When the (11-20) surface of AuGa (P63/mmc) (3.8 Å film) is calculated with hybrid DFT (HSE06), the density of states within about 0.2 eV of the Fermi energy is 0.294 states/eV per atom.
When the RhNbZr2(110) surface (P4/mmm, No. 123) (11.6 Å thick) is calculated with DFT (PBEsol), the density of states within about 0.2 eV of the Fermi energy is 1.169 states/eV per atom.
We ran DFT-LDA on the (110) surface of Pt3Ni2Au (P4/mmm) (3.9 Å film) and found that its density of states within about 0.2 eV of the Fermi energy is 1.649 states/eV per atom, its near-EF spin polarization is -50.51 % and its largest local magnetic moment (spin contribution) is 0.852 μ_B.
When the (0001) surface of V4Mo (R-3m) (17.4 Å film) is calculated with DFT (PBEsol), the density of states within about 0.2 eV of the Fermi energy is 1.498 states/eV per atom.
When the Au8Pd2Y(100) surface (C2/m, No. 12) (21.6 Å thick) is calculated with DFT (PBEsol), the density of states within about 0.2 eV of the Fermi energy is 0.392 states/eV per atom.
When Mg2Sc2Pd (I4/mmm) is calculated with r2SCAN-L, the density of states within about 0.2 eV of the Fermi energy is 0.621 states/eV per atom.
When a film with its surfaces parallel to the (0001) planes of ZnMg4Ca2 (ca. 15 Å thick, in the ordered crystal's own setting, outermost Mg sites occupied by Ag) is calculated with DFT (r2SCAN) (remark: doubtful), the density of states within about 0.2 eV of the Fermi energy is 0.591 states/eV per atom.
When the Ga4AgCa(001) surface (C2/m, No. 12) (15.5 Å thick) is calculated with DFT (PBEsol), the density of states within about 0.2 eV of the Fermi energy is 0.412 states/eV per atom.
When the Ga2Ag2Ca(100) surface (P4/nmm, No. 129) (8.6 Å thick) is calculated with GAM (remark: doubtful), the density of states within about 0.2 eV of the Fermi energy is 0.549 states/eV per atom.
We ran DFT (PBEsol) on the Ni2HfSi2(100) surface (I4/mmm, No. 139) (7.4 Å thick) and found that its density of states within about 0.2 eV of the Fermi energy is 0.824 states/eV per atom.
When the CoIrSrO6(11-20) surface (P312, No. 149) (10.1 Å thick) is calculated with DFT-LDA, the density of states within about 0.2 eV of the Fermi energy is 0.545 states/eV per atom, the near-EF spin polarization is -6.70 % and the largest local magnetic moment (spin contribution) is 1.679 μ_B.
When the SnAg5(010) surface (C2/m, No. 12) (8.8 Å thick) is calculated with DFT (PBEsol), the density of states within about 0.2 eV of the Fermi energy is 0.259 states/eV per atom.
When the Al4AgNi3(110) surface (P4/mmm, No. 123) (6.1 Å thick) is calculated with DFT-LDA (remark: doubtful), the density of states within about 0.2 eV of the Fermi energy is 0.438 states/eV per atom.
We ran r2SCAN+D3(BJ)+SOC on LaPdIn2 (Cmcm) and found that its density of states within about 0.2 eV of the Fermi energy is 0.688 states/eV per atom.
When the Ta3Sc2C4(001) surface (C2/m, No. 12) (13.7 Å thick) is calculated with optB88-vdW, the density of states within about 0.2 eV of the Fermi energy is 0.365 states/eV per atom.
When a film with its surfaces parallel to the (0001) planes of Zn2Pt3 (~11 Å slab cut parallel to {111} of the cubic parent structure, with Rh occupying the outermost Pt sites) is calculated with DFT (PBEsol), the density of states within about 0.2 eV of the Fermi energy is 0.925 states/eV per atom.